Relaxed structures from a DFT study of Fe on Al's site at the Al core of the 90° Shockley partial in AlAs (F-43m)

They can include metastable forms and reference structures, such as a clean host or a free molecule. Learned potentials proposed many of the starting structures, and made any amorphous part.

The defect in the dipole's cell (Al287As288Fe, net moment 5 μB), relaxed in r2SCAN:
576
Lattice="19.6482 -19.728 0.0167 22.0094 19.728 -0.0284 0 0 16.0645" pbc="T T T"
Al 22.731 -16.022 0.012
As 15.68 -13.556 0.01
Al 18.008 -12.732 0.01
As 10.992 -10.259 0.023
As 17.979 -10.269 0.008
Al 20.303 -9.449 0.006
As 20.343 -6.987 0.006
As 27.23 -7.004 0.003
Al 22.662 -6.161 0.003
Al 29.539 -6.221 0.023
Al 8.626 -6.095 0.016
As 29.605 -3.751 0.019
As 36.276 -3.8 -0.007
As 22.797 -3.696 0
As 8.528 -3.633 0.015
Al 3.813 -2.862 0.01
Al 18.213 -2.87 0
As 18.584 -0.427 -0.006
Al 1.098 0.418 0.013
Al 7.925 0.434 0.037
As 35.473 2.834 0.01
As 21.199 2.876 -0.005
Al 23.527 3.716 -0.006
Al 37.799 3.711 -0.014
Al 16.686 3.751 0
As 30.654 6.122 0.039
As 16.753 6.193 0.007
As 23.639 6.175 0
Al 19.049 6.999 0.001
Al 25.968 6.995 0.006
Al 32.991 6.98 0.005
As 12.155 9.417 -0.01
As 19.067 9.451 0.007
As 26.005 9.459 0.001
Al 14.457 10.211 0.029
Al 21.367 10.282 -0.003
Al 28.333 10.291 0.012
As 21.324 12.742 -0.007
As 28.311 12.759 -0.005
Al 16.719 13.479 -0.002
Al 23.632 13.568 -0.011
As 23.511 16.028 -0.024
Al 18.883 16.828 -0.022
As 3.434 -0.415 0.071
Al 30.636 3.639 0.1
As 14.43 12.659 0.075
Al 31.921 -3.022 0.231
Al 13.963 0.606 0.234
As 32.476 -0.612 0.745
Al 11.635 0.571 1.353
As 12.275 -3.577 1.847
As 34.777 -0.618 1.751
As 28.853 -0.474 1.943
Al 24.375 0.429 1.935
As 10.96 2.909 1.921
As 16.975 -16.843 2.013
Al 19.29 -16.013 2.018
As 19.174 -13.557 2.016
As 26.063 -13.522 1.992
Al 14.48 -12.757 2.02
Al 21.486 -12.736 2.014
As 14.477 -10.276 2.014
As 21.452 -10.277 2.011
As 28.337 -10.28 1.998
Al 30.652 -9.53 2.01
Al 9.832 -9.388 2.034
Al 16.815 -9.446 2.017
Al 23.759 -9.449 2.011
As 30.643 -7.094 2.016
As 16.859 -6.977 2.02
As 23.791 -6.992 2.009
As 9.849 -6.896 2.022
Al 19.197 -6.16 2.015
Al 26.1 -6.187 2.007
Al 12.203 -6.052 1.959
As 5.028 -3.665 2.028
As 19.336 -3.697 2.018
As 26.199 -3.724 2.001
Al 35.149 -3.051 2.018
Al 21.674 -2.86 2.004
Al 28.504 -2.935 2.018
Al 14.704 -2.825 1.993
As 22.026 -0.409 1.986
Al 17.538 0.407 2.029
Al 39.318 0.433 1.969
As 4.223 2.871 1.999
As 17.769 2.867 2.007
As 24.698 2.879 1.992
Al 34.198 3.591 2.021
Al 20.071 3.704 2.008
Al 27.062 3.686 2.003
Al 6.484 3.76 1.968
Al 13.228 3.78 1.972
As 34.15 6.087 2.003
As 13.292 6.218 2.006
As 20.18 6.163 2.009
As 27.144 6.155 2.009
Al 8.714 7.006 1.958
Al 15.6 6.978 2.015
Al 22.488 7 2.008
As 15.611 9.424 2.033
As 22.524 9.463 2.007
As 29.519 9.455 2.021
Al 17.906 10.248 2.016
Al 24.841 10.293 2.008
As 17.867 12.703 2.017
As 24.813 12.757 2
Al 20.156 13.545 2.002
Al 27.136 13.599 2.003
As 20.036 16.005 1.987
Al 22.323 16.849 1.983
As 21.986 19.304 1.984
Al 32.933 -6.313 2.124
Al 7.357 -2.787 2.053
As 15.259 -0.422 2.056
Al 4.644 0.426 2.053
Al 29.489 6.97 2.05
As 7.026 -0.337 2.174
As 31.766 2.785 2.155
As 32.891 -3.875 2.267
Al 31.081 0.414 2.479
As 11.799 -0.395 3.676
Al 11.214 -2.771 3.917
As 38.112 -0.424 3.918
Al 27.705 0.418 3.899
Al 35.736 0.418 3.887
Al 9.864 3.777 3.949
As 20.44 -16.852 4.024
Al 22.743 -16.024 4.028
As 15.678 -13.564 4.023
As 22.629 -13.567 4.022
Al 18.006 -12.738 4.022
Al 24.927 -12.742 4.016
As 10.993 -10.27 4.034
As 17.982 -10.277 4.02
As 24.885 -10.29 4.017
Al 20.304 -9.455 4.019
Al 27.189 -9.499 4.009
Al 13.32 -9.4 4.016
As 27.187 -7.058 4.016
As 20.346 -6.994 4.018
As 13.344 -6.914 3.998
Al 29.501 -6.344 4.024
Al 22.661 -6.163 4.015
Al 15.702 -6.123 4.028
Al 8.688 -6.002 4.032
As 29.493 -3.922 4.009
As 36.282 -3.776 4.049
As 15.813 -3.657 4.04
As 22.791 -3.703 4.01
As 8.718 -3.487 4.033
Al 3.791 -2.872 4.026
Al 18.193 -2.854 4.024
Al 25.107 -2.879 4.006
As 3.442 -0.42 4.015
As 25.405 -0.422 3.977
Al 1.122 0.423 3.997
Al 14.093 0.39 4.038
Al 20.919 0.422 4.025
As 28.215 2.842 4.033
As 14.325 2.862 3.966
As 21.212 2.875 4.012
As 35.451 2.861 4.009
As 7.561 3.014 3.998
Al 16.623 3.684 4.007
Al 23.54 3.712 4.004
Al 37.795 3.703 3.987
As 16.722 6.144 4.021
As 9.857 6.224 3.96
As 23.651 6.176 4.011
Al 12.155 7.008 4.008
Al 19.025 6.97 4.016
Al 25.98 7.005 4.014
Al 32.992 6.967 4.018
As 12.149 9.446 4.017
As 19.054 9.427 4.019
As 26.025 9.477 4.012
Al 14.463 10.201 4.047
Al 21.355 10.268 4.015
Al 28.356 10.325 4.021
As 21.316 12.728 4.009
As 28.363 12.812 4.007
Al 16.721 13.494 4.033
Al 23.622 13.559 4.005
As 23.495 16.017 3.993
Al 18.879 16.849 3.986
As 18.578 -0.41 4.076
As 30.649 6.114 4.082
As 14.447 12.638 4.091
Al 30.623 3.632 4.15
Al 31.703 -3.047 4.27
Al 8.045 0.614 4.269
As 31.19 -0.626 4.803
Al 10.367 0.599 5.378
As 28.878 -0.62 5.78
As 34.805 -0.482 5.927
Al 39.299 0.421 5.936
As 10.98 2.932 5.936
As 16.956 -16.852 6.025
Al 19.278 -16.025 6.031
As 19.165 -13.565 6.033
As 26.062 -13.525 6.038
Al 14.515 -12.72 6.032
Al 21.48 -12.745 6.031
As 14.494 -10.252 6.021
As 21.444 -10.285 6.03
As 28.339 -10.281 6.018
Al 23.751 -9.46 6.023
Al 30.648 -9.509 6.044
Al 9.832 -9.398 6.042
Al 16.829 -9.439 6.027
As 16.873 -6.978 6.022
As 23.776 -7.005 6.026
As 9.843 -6.907 6.037
Al 19.207 -6.16 6.025
Al 26.086 -6.218 6.026
Al 12.193 -6.061 6.023
As 26.16 -3.764 6.023
As 5.008 -3.7 6.023
As 19.346 -3.703 6.021
As 12.252 -3.575 6.023
Al 28.468 -3.041 6.006
Al 21.682 -2.865 6.022
Al 35.125 -2.948 6.038
Al 7.324 -2.809 6.025
As 22.04 -0.417 6.026
Al 24.357 0.441 6.004
As 4.215 2.875 6.025
As 17.747 2.863 6.019
As 24.682 2.889 6.02
Al 13.267 3.722 5.982
Al 20.061 3.693 6.016
Al 27.033 3.708 6.019
Al 6.488 3.754 6.032
As 13.291 6.175 6.002
As 20.173 6.156 6.022
As 27.134 6.171 6.029
As 34.197 6.165 6.026
Al 8.716 7 5.98
Al 15.593 6.967 6.031
Al 22.485 6.989 6.018
As 22.519 9.452 6.021
As 29.512 9.467 6.036
Al 17.908 10.234 6.028
Al 24.837 10.278 6.019
As 17.876 12.686 6.029
As 24.801 12.74 6.012
Al 20.158 13.551 6.015
Al 27.122 13.573 6.009
As 20.036 16.015 5.997
Al 22.325 16.856 5.999
As 22.002 19.315 5.973
As 30.641 -7.069 6.053
Al 32.942 -6.305 6.111
Al 14.667 -2.798 6.062
As 6.748 -0.411 6.099
Al 4.475 0.413 6.062
Al 17.38 0.416 6.072
Al 34.275 3.701 6.052
Al 29.476 6.989 6.065
As 15.609 9.415 6.053
As 32.908 -3.863 6.198
As 14.995 -0.351 6.184
As 31.944 2.836 6.174
Al 32.594 0.456 6.49
As 10.221 -0.407 7.678
Al 10.838 -2.787 7.936
Al 27.944 0.422 7.916
Al 35.961 0.399 7.888
As 20.431 -16.854 8.041
Al 22.732 -16.024 8.044
As 15.68 -13.557 8.043
As 22.632 -13.562 8.04
Al 18.008 -12.733 8.043
Al 24.922 -12.703 8.032
As 17.98 -10.27 8.04
As 24.898 -10.252 8.033
Al 27.21 -9.462 8.027
Al 13.327 -9.425 8.033
Al 20.303 -9.45 8.038
As 13.37 -6.953 8.01
As 20.344 -6.987 8.038
As 27.23 -7.005 8.035
Al 22.663 -6.161 8.035
Al 8.613 -6.124 8.049
Al 15.721 -6.148 8.032
As 36.276 -3.8 8.025
As 8.518 -3.668 8.048
As 15.855 -3.692 8.028
As 22.798 -3.696 8.032
Al 3.815 -2.864 8.041
Al 18.215 -2.87 8.033
Al 25.119 -2.865 8.024
As 18.585 -0.427 8.026
As 25.563 -0.417 7.953
As 38.263 -0.435 7.975
Al 1.098 0.417 8.045
Al 20.902 0.423 8.014
As 35.472 2.833 8.042
As 7.628 2.876 8.01
As 21.199 2.876 8.027
As 28.245 2.862 8.005
As 14.405 3.01 8.016
Al 23.527 3.715 8.026
Al 37.799 3.71 8.018
Al 9.884 3.762 7.951
Al 16.689 3.754 8.031
As 9.855 6.206 7.983
As 16.755 6.196 8.039
As 23.637 6.173 8.032
Al 12.161 6.977 8.011
Al 19.051 7 8.033
Al 25.966 6.991 8.038
Al 32.99 6.978 8.037
As 12.155 9.418 8.022
As 19.068 9.452 8.039
As 26.001 9.454 8.033
Al 21.368 10.282 8.029
Al 28.328 10.283 8.045
As 21.324 12.742 8.025
As 28.3 12.747 8.027
Al 16.719 13.479 8.03
Al 23.631 13.568 8.021
As 23.511 16.027 8.008
Al 18.882 16.828 8.01
As 10.991 -10.262 8.055
Al 29.539 -6.221 8.055
As 29.605 -3.751 8.051
As 3.434 -0.417 8.102
Al 7.93 0.401 8.066
Al 30.636 3.638 8.132
As 30.653 6.12 8.072
Al 14.457 10.212 8.061
As 14.43 12.66 8.107
Al 31.921 -3.022 8.264
Al 13.98 0.61 8.281
As 32.476 -0.612 8.777
Al 11.653 0.601 9.388
As 34.777 -0.618 9.783
As 12.26 -3.575 9.892
As 16.975 -16.843 10.046
Al 19.29 -16.014 10.05
As 19.174 -13.557 10.048
As 26.065 -13.528 10.024
Al 21.486 -12.736 10.046
As 14.477 -10.277 10.047
As 21.453 -10.277 10.044
As 28.338 -10.283 10.031
Al 30.652 -9.53 10.043
Al 16.815 -9.447 10.049
Al 23.759 -9.449 10.043
As 30.643 -7.094 10.049
As 23.791 -6.991 10.042
Al 19.197 -6.16 10.047
Al 26.1 -6.188 10.039
Al 12.196 -6.059 9.987
As 19.338 -3.697 10.05
As 26.199 -3.724 10.034
Al 21.675 -2.86 10.036
Al 28.504 -2.935 10.05
Al 14.705 -2.82 10.019
As 28.852 -0.474 9.975
As 22.027 -0.409 10.019
Al 24.376 0.429 9.967
Al 39.319 0.433 10.002
As 4.226 2.869 10.031
As 10.971 2.928 9.952
As 17.77 2.868 10.04
As 24.698 2.879 10.024
Al 20.072 3.704 10.041
Al 27.062 3.685 10.035
Al 6.49 3.752 9.994
Al 13.236 3.792 10.002
As 34.149 6.087 10.036
As 13.297 6.228 10.037
As 20.18 6.163 10.042
As 27.143 6.153 10.042
Al 8.716 7.003 9.991
Al 15.605 6.984 10.047
Al 22.488 7 10.041
As 22.523 9.462 10.04
Al 17.908 10.25 10.048
Al 24.84 10.291 10.04
As 17.867 12.704 10.049
As 24.811 12.756 10.033
Al 20.157 13.546 10.035
Al 27.133 13.595 10.037
As 20.036 16.005 10.019
Al 22.324 16.849 10.015
As 21.987 19.304 10.017
Al 14.48 -12.758 10.053
Al 9.831 -9.394 10.068
As 16.86 -6.979 10.053
As 9.843 -6.902 10.056
As 5.03 -3.669 10.058
Al 35.149 -3.051 10.051
Al 7.359 -2.796 10.092
As 15.272 -0.424 10.096
Al 4.641 0.423 10.085
Al 17.547 0.407 10.065
Al 34.198 3.591 10.054
Al 29.488 6.967 10.083
As 15.613 9.428 10.065
As 29.517 9.452 10.054
Al 32.933 -6.313 10.157
As 7.02 -0.347 10.205
As 31.766 2.785 10.188
As 32.891 -3.875 10.299
Al 31.081 0.414 10.511
As 11.79 -0.39 11.71
Al 27.705 0.418 11.931
Al 35.736 0.419 11.92
Al 24.927 -12.743 12.046
As 24.885 -10.291 12.048
Al 27.189 -9.499 12.042
Al 13.319 -9.397 12.047
As 27.187 -7.058 12.048
As 20.346 -6.994 12.05
As 13.341 -6.909 12.026
Al 22.661 -6.163 12.047
As 29.493 -3.922 12.041
As 22.791 -3.702 12.043
Al 25.107 -2.879 12.038
Al 11.21 -2.765 11.971
As 3.443 -0.42 12.049
As 25.405 -0.422 12.009
As 38.113 -0.424 11.951
Al 1.123 0.423 12.03
As 14.326 2.863 11.996
As 21.213 2.876 12.045
As 35.451 2.861 12.041
As 7.566 3.012 12.029
Al 16.624 3.684 12.039
Al 23.54 3.712 12.037
Al 37.795 3.703 12.019
Al 9.871 3.774 11.983
As 9.86 6.221 11.995
As 23.651 6.176 12.044
Al 12.156 7.009 12.041
Al 19.025 6.97 12.048
Al 25.98 7.005 12.047
As 26.025 9.477 12.045
Al 21.356 10.268 12.048
As 21.316 12.729 12.042
As 28.362 12.811 12.04
Al 23.622 13.559 12.038
As 23.495 16.017 12.024
Al 18.879 16.849 12.018
As 20.441 -16.852 12.056
Al 22.743 -16.024 12.058
As 15.678 -13.564 12.055
As 22.629 -13.567 12.054
Al 18.006 -12.738 12.054
As 10.993 -10.27 12.069
As 17.981 -10.277 12.053
Al 20.304 -9.455 12.051
Al 29.501 -6.344 12.057
Al 15.702 -6.123 12.058
Al 8.687 -6.002 12.068
As 36.282 -3.776 12.081
As 15.813 -3.657 12.064
As 8.715 -3.488 12.072
Al 3.791 -2.872 12.055
Al 18.193 -2.853 12.054
As 18.584 -0.411 12.112
Al 14.09 0.391 12.068
Al 20.923 0.422 12.059
As 28.215 2.842 12.066
As 16.723 6.144 12.053
As 30.649 6.114 12.115
Al 32.992 6.968 12.052
As 12.15 9.447 12.05
As 19.055 9.428 12.051
Al 14.464 10.202 12.08
Al 28.356 10.325 12.054
As 14.447 12.639 12.124
Al 16.721 13.494 12.066
Al 30.623 3.632 12.183
Al 31.703 -3.047 12.302
Al 8.029 0.61 12.297
As 31.19 -0.626 12.836
Al 10.356 0.594 13.411
As 28.878 -0.62 13.812
Al 28.468 -3.041 14.038
As 34.805 -0.482 13.96
Al 24.358 0.441 14.037
Al 39.299 0.421 13.968
As 10.982 2.923 13.976
Al 13.268 3.72 14.014
Al 20.061 3.693 14.048
As 13.29 6.173 14.035
Al 8.717 7 14.013
As 24.803 12.742 14.045
Al 20.158 13.551 14.048
Al 27.124 13.576 14.044
As 20.036 16.015 14.029
Al 22.326 16.856 14.031
As 22.002 19.315 14.005
As 16.956 -16.852 14.057
Al 19.278 -16.024 14.062
As 19.165 -13.565 14.065
As 26.061 -13.522 14.068
Al 14.514 -12.718 14.064
Al 21.479 -12.744 14.063
As 21.444 -10.285 14.062
As 28.339 -10.281 14.051
As 14.493 -10.249 14.052
Al 23.751 -9.46 14.054
Al 30.648 -9.509 14.077
Al 9.832 -9.392 14.076
Al 16.828 -9.437 14.059
As 30.641 -7.069 14.086
As 16.872 -6.976 14.054
As 23.776 -7.005 14.057
As 9.847 -6.9 14.071
Al 32.942 -6.304 14.143
Al 19.206 -6.16 14.057
Al 26.085 -6.217 14.057
Al 12.196 -6.045 14.053
As 26.16 -3.764 14.055
As 5.004 -3.697 14.054
As 19.345 -3.702 14.053
As 12.257 -3.562 14.069
Al 21.681 -2.865 14.054
Al 35.125 -2.948 14.07
Al 7.321 -2.808 14.065
Al 14.666 -2.801 14.088
As 6.75 -0.407 14.138
As 22.042 -0.417 14.06
Al 4.474 0.416 14.097
Al 17.379 0.416 14.104
As 4.214 2.877 14.057
As 17.746 2.864 14.052
As 24.683 2.89 14.052
Al 27.034 3.709 14.051
Al 34.275 3.701 14.084
Al 6.485 3.758 14.058
As 20.173 6.156 14.055
As 27.135 6.172 14.061
As 34.197 6.165 14.059
Al 15.593 6.965 14.063
Al 22.485 6.99 14.051
Al 29.477 6.992 14.098
As 15.609 9.414 14.085
As 22.52 9.452 14.053
As 29.514 9.47 14.069
Al 17.907 10.233 14.061
Al 24.837 10.28 14.053
As 17.876 12.685 14.061
As 32.908 -3.863 14.23
As 14.995 -0.353 14.211
As 31.944 2.836 14.207
Al 32.594 0.456 14.522
As 10.189 -0.465 15.7
Al 27.944 0.422 15.948
Al 35.961 0.399 15.92
As 13.37 -6.948 16.041
Fe 10.857 -2.78 15.98
As 25.563 -0.417 15.986
As 38.262 -0.435 16.007
Al 20.901 0.424 16.047
As 7.621 2.897 16.044
As 28.246 2.863 16.038
As 14.401 3.005 16.049
Al 9.885 3.762 15.987
As 9.855 6.206 16.016
Al 12.161 6.976 16.044
As 20.431 -16.854 16.073
As 22.631 -13.561 16.072
Al 24.921 -12.701 16.064
As 24.897 -10.251 16.064
Al 27.209 -9.461 16.058
Al 13.327 -9.419 16.064
Al 15.72 -6.145 16.064
As 15.854 -3.689 16.06
Al 25.118 -2.865 16.057
